- Y2NiPdO6 (P21/c): r2SCAN+U linear pressure coefficient of Eg 4.7 meV/GPa, calculated V(dE_g/dV) -0.88 eV, calculated hydrostatic deformation potential of the lowest direct gap (dE/d ln V) -1.62 eV, log-log slope of magnetic moment versus volume 0.12, inverse volume compressibility 186 GPa
- thorite (thorium silicate): r2SCAN meta-GGA linear pressure coefficient of Eg 20.5 meV/GPa, calculated V(dE_g/dV) -3.55 eV, calculated hydrostatic deformation potential of the lowest direct gap (dE/d ln V) -5.01 eV, inverse volume compressibility 173 GPa
- BaBiGaO4 (P21/m): r2SCAN meta-GGA linear pressure coefficient of Eg -16.7 meV/GPa, calculated V(dE_g/dV) 0.64 eV, calculated hydrostatic deformation potential of the lowest direct gap (dE/d ln V) 1.10 eV, inverse volume compressibility 38.3 GPa
- danburite (CaSi2B2O8): r2SCAN meta-GGA linear pressure coefficient of Eg 49.1 meV/GPa, calculated V(dE_g/dV) -5.34 eV, calculated hydrostatic deformation potential of the lowest direct gap (dE/d ln V) -5.34 eV, inverse volume compressibility 109 GPa; vs lab value: bulk modulus 113.6 GPa (danburite, single crystal, isothermal, K' fixed at 4, single-crystal X-ray diffraction)
- CuRhSe2 (R-3m): r2SCAN meta-GGA linear pressure coefficient of Eg -15.0 meV/GPa, calculated V(dE_g/dV) 1.25 eV, calculated hydrostatic deformation potential of the lowest direct gap (dE/d ln V) 0.55 eV, inverse volume compressibility 83.2 GPa
- Cu2FeGeS4 (I-4): r2SCAN meta-GGA linear pressure coefficient of Eg 5.6 meV/GPa, calculated V(dE_g/dV) -0.45 eV, calculated hydrostatic deformation potential of the lowest direct gap (dE/d ln V) 0.51 eV, log-log slope of magnetic moment versus volume 0.20, inverse volume compressibility 81.2 GPa
- PF5 (phosphorus pentafluoride) (I4/m): r2SCAN+rVV10 linear pressure coefficient of Eg 39.7 meV/GPa, calculated V(dE_g/dV) -0.65 eV, calculated hydrostatic deformation potential of the lowest direct gap (dE/d ln V) -1.13 eV, inverse volume compressibility 16.5 GPa
- Ca3Al2TiO8 (P21): r2SCAN meta-GGA linear pressure coefficient of Eg 16.3 meV/GPa, calculated V(dE_g/dV) -2.66 eV, calculated hydrostatic deformation potential of the lowest direct gap (dE/d ln V) -2.66 eV, inverse volume compressibility 163 GPa